Simulation summary

crystal & space group & case & method & remark & highest phonon wavenumber at q = 0 (without LO–TO splitting) [cm^-1] \\
\hline
As$_2$GaN$_3$ & P3m1, no. 156 & - & DFT-r2SCAN & without LO-TO splitting & 836 \\
S$_4$Se$_2$Zr$_3$ & C2/m, no. 12 & keeping the Sn$_3$S$_4$Se$_2$ lattice & r²SCAN+D3(BJ) & without LO-TO splitting & 320 \\
Ga3AlP2Sb2 & R3m & -2.4% uniaxial strain along [11-20] & PET-OMAD-S (machine-learned potential) & without LO-TO splitting & 417 \\
Zn2PbSeS3 & Cm & - & PET-MAD-S 1.6+D3(BJ) (machine-learned potential) & without LO-TO splitting & 310 \\
Mg2CdSnS4 & R3m & on the lattice of Mg2CdZnS4 & PET-MAD-S 1.6 (machine-learned potential) & without LO-TO splitting & 386 \\
HfN$_2$Nb$_2$Ti & Pm, no. 6 & - & DFT-PBEsol & without LO-TO splitting & 597 \\
Ge$_4$Si$_3$Sn$_5$ & P3m1, no. 156 & - & DFT-PBEsol & without LO-TO splitting & 357 \\
SiTe (silicon monotelluride) & Cmc2$_1$, no. 36 & under biaxial strain of -2% in the (010) plane & r²SCAN+D3(BJ) & without LO-TO splitting & 524 \\
ordered Mg$_{0.25}$Cd$_{0.75}$Te & Pmm2, no. 25 & [001], [010] shear strain component = +2.4% & DFT-PBEsol & without LO-TO splitting & 251 \\
HNb$_2$ & C222, no. 21 & - & DFT-HSE06 & without LO-TO splitting & 1439 \\
Hg$_2$STe$_3$Zn$_2$ & Pm, no. 6 & under 2 GPa & DFT-PBEsol & without LO-TO splitting & 258 \\
AgCaMgSi$_2$ & I$\bar{4}$m2, no. 119 & keeping the CaAgZnSi$_2$ lattice & DFT-r2SCAN & without LO-TO splitting & 524 \\